Mn substituting for Al at the Σ5 (310)[001] symmetric tilt grain boundary in IrAl with the CsCl structure (solute on the most highly compressed Al site, 0.85 nm² of boundary per solute atom) was studied in r2SCAN meta-GGA (remark: not checked against measurements), where its ΔE_seg from a substitutional site in bulk IrAl (negative = attractive) equals 0.49 eV.